DFT results

BEEF-vdW on rev-vdW-DF2 geometries gives an ordered monolayer of the phosphonic acid C18H39O3P (R-PO(OH)2 → RPO3H* + ½ H2, R = octadecyl) on pristine (111) facet of Cu (remark: this kind of calculation missed its lab check) a grafting density giving the lowest per-molecule energy (of 3.64, 4.55 and 5.21) of 3.64 molecules/nm².